Simulation summary

Within r²SCAN, Mg2VO3 (space group No. 164) is found to have a magnetization M of 0.0 μB per atom. The (111) surface of CaCoC2 (space group Amm2) was studied in r²SCAN, where its surface formation energy equals 1.3 J/m^2. Ag2Te4O11 (space group No. 2) was studied in HSE06, of the electrons alone, at long wavelengths, where its birefringence magnitude equals 0.155 and its refractive index equals 2.160. Within HSE, Sr3PbI8 (space group No. 186) is found to have a theoretical band gap Eg of 4.2 eV. Y4CN (space group No. 74) was studied in r²SCAN, where its magnetization M equals 0.0 μB per atom. The (021) surface of La3RuGe3 (space group Cmcm) was studied in r²SCAN, where its work function equals 2.8 eV. The (11-21) facet of Sc3PdAl3Ge2 (space group No. 189) was studied in r²SCAN+rVV10, where its surface formation energy equals 1.5 J/m^2. Within r²SCAN, the (10-12) surface of LaCuSi (space group P63/mmc) is found to have a surface formation energy of 1.1 J/m^2. Within r²SCAN, Ba2VSi2O8 (space group No. 100) is found to have a formation energy from the elements of -3.1 eV atom⁻¹. Within r²SCAN, LiRu3Al4 (space group No. 229) (species: O2) is found to have an energy release (−ΔE) on reactive uptake of O2 of 11.70 eV per molecule and a gravimetric O2 uptake in the first step of 1.5 %. Within r²SCAN, Ba2Ga3Ge (space group Fmmm) is found to have a formation energy from the elements of -0.6 eV atom⁻¹. Na2CN2 (space group C2/m) was studied in HSE, where its theoretical lowest direct bandgap equals 4.87 eV. Zn3In2Te6 (space group No. 146) was studied in r²SCAN+rVV10, where its formation energy from the elements equals -0.5 eV atom⁻¹. Within r²SCAN+rVV10, chalcopyrite AgAlSe2 (space group I-42d) is found to have a crystal density of 5.01 g/cc, an E_hull (compound itself excluded from the hull) of -40 meV/atom and a cohesion energy of 3.79 eV atom⁻¹. Experiment gives it a density of 4.99 g/cm³ (chalcopyrite, 298 K). titanium(III) oxide (space group No. 15) was studied in r²SCAN+U, where its formation energy from the elements equals -3.1 eV atom⁻¹. When Ti2O3 (R-3c) is measured, the formation enthalpy is -1520 kJ/mol (298 K). Within r²SCAN, lithium hafnate (space group No. 65) is found to have a magnetization M of 0.0 μB per atom.